First-principles data

AlB2N3 (space group P63/mcm), sheet, 1 layer | HSE06+BSE | EB of the lowest-lying direct exciton 1.865 eV | optical gap (lowest bright exciton) 3.056 eV
titanium orthosilicate (space group P63mc, No. 186) | G0W0+BSE | EB of the lowest-lying direct exciton 2.111 eV | optical gap (lowest bright exciton) 5.859 eV | RI at 589 nm (incl. excitons) 1.603
ZrNH (space group F-43m), (110) surface, 3.5 Å film | HSE06+BSE | EB of the lowest-lying direct exciton 1.313 eV | optical gap (lowest bright exciton) 2.476 eV
MgTeMoO6 (space group P21212) | HSE06+BSE | EB of the lowest-lying direct exciton 0.810 eV | optical gap (lowest bright exciton) 3.440 eV | strong optical absorption onset E_onset at 10 μm⁻¹ 3.374 eV | optical reflectivity at a wavelength of 589 nm 15.94 % | optical constant n at 589 nm 2.329